Formula  Symmetry  System  Theory  Remark  Result
gaseous GaMe2(NHiPr)  -  -  PBE0-D3(BJ)  -  Ga-C bond length (central atom to ligand) 1.954 Å; Ga-N bond length (central atom to ligand) 1.818 Å; intrinsic atomic orbital (IAO) charge of the central Ga atom 0.91 e; q(Ga) of the central atom from Bader analysis 1.41 e
silver  Fm$\bar{3}$m, No. 225  under (111)[11$\bar{2}$] shear, all other stress components relaxed  r2SCAN  -  ΔV/V$_0$ at shear strain γ = 17.5% 0.5 %; ΔV/V$_0$ at shear strain γ = 21% 0.6 %
wurtzite ZnO with Mg on 16.7% of the cation sites  -  (0001) film at +2% biaxial strain, one quasi-random Zn40Mg8O48 cell  PBEsol  not checked against measurements  static dielectric constant in the c-plane, strain-clamped 9.23; static dielectric constant along c at fixed strain 10.43
WF$_3$ + S⁺ + 2e⁻ channel in the electron ionization of gas-phase WSF$_3$  -  -  CCSD(T)//ωB97X-D3(BJ)  not checked against measurements; a large triples correction; a ground state's spin is unsure  thermochemical threshold at 0 K 15.16 eV
low-density non-crystalline InGaZnO$_4$ (mass density 5.53 g/cm³)  -  In atom (bonded to 5 O and 1 H; to 6 O without the defect; 1.95 Å from the defect) at an O vacancy holding two H (charge +2; as one H on metal and a hydroxyl; the missing O was bonded to 2 In and 1 Zn; nearest metals In at 2.1 Å, In at 2.1 Å, Zn at 2.6 Å, Zn at 3.6 Å and Zn at 3.6 Å)  r2SCAN  not checked against measurements; a learned potential made the glass; without the cell's charged background, about 0.2 eV higher per unit of positive charge; with the core hole its sign may differ  ΔE$_B$(In 1s, initial state) with respect to the pristine-film In average 0.52 eV; initial-state indium 1s core-electron binding energy minus that of the same atom without the defect 0.72 eV
loss of one H atom from adsorbed HN(CH$_3$)$_2$ to the Cu(111) surface, leaving N(CH$_3$)$_2$* and H*  -  -  harmonic transition-state theory on r²SCAN+rVV10//rev-vdW-DF2  the same calculation in rev-vdW-DF2 missed its lab check on barriers  200 °C forward rate constant, log10(k/s⁻¹) -1.3; 300 °C forward rate constant, log10(k/s⁻¹) 1.3; 400 °C forward rate constant, log10(k/s⁻¹) 3.1; log10 of the reverse rate constant in s⁻¹ at 300 °C, per site at unit coverages 5.2; log10 γ at 300 °C, γ = reaction probability per gas-surface collision -6.7
AlN(10$\bar{1}$0) surface terminated by one NH$_2$ per top-layer Al and one H per top-layer N  -  reaction N-H* + SiH(NMe2)3 → N-SiH(NMe2)2* + HNMe2 (first ligand exchange), 0.93 nm² surface cell  HSE06-D3(BJ)//r²SCAN+rVV10  r2SCAN+rVV10 missed its lab check on barriers; other bonds change too  barrier height referenced to the adsorbed state 1.29 eV; transition-state energy relative to the separated reactants 0.55 eV; reverse reaction barrier relative to the adsorbed product state 1.44 eV; max(E$_j$ − E$_i$) over all states i and later states j of the reaction path, including the desorbed state 1.29 eV
reaction Ru(C2H5)Cp(CO)2* → Ru(cyclo[CCHCHCHCH])(C2H5)(CO)2* + H* on Ru(10-11)  -  -  harmonic transition-state theory on optB88-vdW//rev-vdW-DF2  the same calculation in rev-vdW-DF2 missed its lab check on barriers  200 °C forward rate constant, log10(k/s⁻¹) 10.2; 300 °C forward rate constant, log10(k/s⁻¹) 10.7; 400 °C forward rate constant, log10(k/s⁻¹) 11.0; log10 γ at 300 °C, γ = reaction probability per gas-surface collision 0.0
amorphous mixed oxide of indium, gallium and zinc in the atomic proportions 2:1:1  -  O atom (neighbours In at 2.06 Å (which has 5 O), In at 2.13 Å (6 O), In at 2.15 Å (5 O); 2.97 Å from the defect) at an O vacancy (charge +2; the missing O was bonded to 1 In and 2 Ga; nearest metals In at 2.1 Å, Ga at 2.6 Å, Ga at 2.7 Å, Zn at 3.2 Å and In at 3.3 Å)  LAK on r²SCAN geometries  such values missed their lab check; a learned potential made the glass; the sign means little, as η is near 1  electric quadrupole coupling constant C_Q of the O-17 nucleus 4.83 MHz; quadrupole asymmetry parameter η 0.98
coherent epitaxial film of In$_{0.5}$Ga$_{0.5}$As on the (001) surface of InP  -  model's 16 As atoms bonded to three In and one Ga in the In0.5Ga0.5As in a stack  PBEsol on HSE06 geometries  atoms' shifts narrowly missed their lab check; one small model of the interface; the alloy is an ordered stand-in  mean initial-state As 3d core-level shift (CLS), referenced to the average BE inside the In$_{0.5}$Ga$_{0.5}$As -0.05 eV; lowest value of the initial-state As 3d core-level shift (CLS) with the mean line inside the In$_{0.5}$Ga$_{0.5}$As set to zero -0.05 eV; highest initial-state As 3d core-level shift with respect to the mean in the In$_{0.5}$Ga$_{0.5}$As interior -0.05 eV
bare (100) face of MgO  -  surface O atom (bonded to 4 Mg, and to W of the adsorbate; 0.5 Å above the adsorbate-free surface's top heavy atom) beside intact adsorbed WF6, surface coverage 0.71 nm⁻²  PBEsol ΔSCF on r²SCAN+rVV10 geometries  its lab check passed, but had no case like this; a bond of the surface opens; less sure, as electrons probably drifted into a level that the hole pulls down  O 1s core-level binding energy (CLBE, from the surface's pre-adsorption vacuum level, aligned to one measured peak) 535.65 eV; O 1s chemical shift referenced to the substrate's own O 1s line 1.62 eV
pristine W(110)  -  Hf atom (bonded to 4 Cl, and to 4 W of the surface) of intact adsorbed HfCl4, surface coverage 0.88 nm⁻²  r²SCAN ΔSCF on r²SCAN+rVV10 geometries  its lab check passed, but had no case like this; its calibration, in a metal, may not carry over; less sure for a transition metal in a compound  Hf 4f7/2 core-level binding energy (CLBE, Fermi-level reference, aligned to one measured peak) 15.18 eV
aqueous conversion of [Co(C2H6O2)(H2O)4]²⁺ (octahedral, quartet, ligand bound by 2 alcohol OH, protonated at coordinated alcohol O ×2) to [Co(C2H6O2)(H2O)5]²⁺ (octahedral, quartet, ligand bound by 1 alcohol OH, protonated at alcohol O and coordinated alcohol O)  -  balanced by liquid water; ligand, in any protonation state: ethylene glycol  r²SCAN-D4/SMD//B3LYP-D4 with no outer waters  not checked against measurements  ΔG°(25 °C) 4.7 kJ mol⁻¹
amorphous GaZnO_x (Ga/Zn = 1/2)  -  O atom (neighbours Ga at 1.86 Å (which has 4 O), Zn at 1.96 Å (4 O), Zn at 1.97 Å (4 O), Zn at 2.49 Å (5 O); 2.42 Å from the defect) at an O vacancy (charge +1; the missing O was bonded to 2 Ga and 1 Zn; nearest metals Zn at 1.8 Å, Ga at 1.9 Å, Ga at 2.3 Å, Zn at 2.8 Å and Ga at 3.4 Å)  LAK on r²SCAN geometries  not checked against measurements; a learned potential made the glass; it may ionize in a larger cell; this form is never the stable one in HSE06  contact hyperfine parameter for O-17 -100 MHz; smallest-magnitude principal value of the ¹⁷O hyperfine tensor -84.0 MHz; principal ¹⁷O hyperfine coupling constant of intermediate magnitude -84.0 MHz; largest-magnitude principal component of the oxygen-17 hyperfine interaction -132 MHz
HfCuSiAs  P4/nmm, No. 129  relaxed using the r2SCAN functional  HSE06 + Boltzmann transport with a constant mean free path  not checked against measurements  transverse orbital magnetoresistance Δρ/ρ at Bλ = 100 T nm (averaged over three axes) 2.9 %; transverse orbital magnetoresistance Δρ/ρ at Bλ = 1000 T nm (averaged over three axes) 110 %; longitudinal orbital magnetoresistance Δρ/ρ at Bℓ = 100 T nm, averaged over three axes 1.8 %; longitudinal orbital magnetoresistance Δρ/ρ at Bℓ = 1000 T nm, averaged over three axes 50 %
amorphous SiO2 with 4.1 OH per nm²  -  band of the O-H stretch of OH bonded to Si (one mode per cell) at the reacting site before the step O-H* + SiMe3(OEt) → O-SiMe3* + EtOH, 1.5 nm² cell  rev-vdW-DF2  one small patch, and a learned potential made the glass  bond length averaged over the stretching bonds 0.971 Å
Ti$_3$Rh$_5$  Pbam, No. 55  r2SCAN-optimized geometry with lattice parameters c < a < b  HSE06  -  Fermi velocity averaged over the Fermi surface 4.50 ×10⁵ m/s
MFM capacitor at V = 0 (film: Pca21 HfO$_2$ (001), both electrodes: Ti (0001))  -  8 cation planes thick, hcp Ti strained to fit the film, abrupt single-domain model, polarization counted from cubic fluorite, at the interface that the polarization points away from  r²SCAN+rVV10  not checked against measurements  interfacial separation (outermost film cations to first electrode plane) 2.74 Å; buckling of the first electrode layer 0.28 Å; Bader charge per unit area of the electrode half nearer the interface 6.07 e/nm²; Bader atomic charge averaged over the film's outermost O atoms -1.38 e; furthest extent of the film's oxygen beyond its last cation layer towards the electrode 1.69 Å
the gas-phase dissociative ionization e⁻ + GeHMe2 → GeMe2 + H⁺ + 2 e⁻  -  -  ωB97M-V//ωB97X-D3(BJ)  not checked against measurements; a structure keeps a stray imaginary mode  thermochemical threshold at 0 K 15.68 eV
reaction AlH2(Me-amd)* → AlH(Me-amd)* + H* on Al/Rh-terminated RhAl(110)  -  Me-amd: N,N'-dimethylacetamidinate  rev-vdW-DF2  this method puts whole depositions too far uphill  reaction energy E$_{rxn}$, non-interacting separate adsorbates -0.05 eV
B substituting for one Mo atom at a depth of 0.7 Å in Mo(111)  -  -  RPBE on rescaled rev-vdW-DF2 geometries  the same calculation in rev-vdW-DF2 missed its lab check on pure metals  substitution energy of B for Mo (B referenced to gas-phase BH$_3$ minus 3/2 H$_2$, Mo to solid Mo) -0.32 eV; energy of the impurity at this site relative to the same kind of site 5.2 Å deep (negative means more stable here) -1.68 eV
the gas-phase ion-pair formation e⁻ + EtCpH → C7H9⁺ (SMILES C[CH]C1=CC=CC1) + H⁻ + e⁻  -  parent molecule: 1-ethylcyclopentadiene  CCSD(T)//ωB97X-D3(BJ)  not checked against measurements  thermochemical threshold at 0 K 9.30 eV
CH3NCH2 adsorbed on Si-terminated TiSi(210) (axes b < c < a)  -  -  detailed balance with unit sticking on optB88-vdW//rev-vdW-DF2  the same calculation in rev-vdW-DF2 missed its lab check on binding energies  log10 of the desorption rate constant in s⁻¹ at 200 °C 1.0; log10 of the desorption rate constant in s⁻¹ at 300 °C 3.9; log10 of the desorption rate constant in s⁻¹ at 400 °C 6.0
gas-phase dissociative ionization e⁻ + Sn(nBu)Cl2 → SnCl2 + nBu⁺ (rearranged) + 2 e⁻  -  -  B2GP-PLYP-D3(BJ)//ωB97X-D3(BJ)  not checked against measurements  thermochemical threshold at 0 K 7.90 eV